## 4H-carborundum, vanadium atom occupying a Si lattice site adjacent to a P atom occupying a Si lattice site, S = 1 defect in 4H, Q = 0, occupying two Si_k sites, ~C1 symmetry
DFT-HSE06 results
net spin on all the C atoms: 0.01 electrons
net spin on all the P atoms: 0.01 electrons
net spin on all the Si atoms: 0.10 electrons
net spin on all the V atoms: 1.87 electrons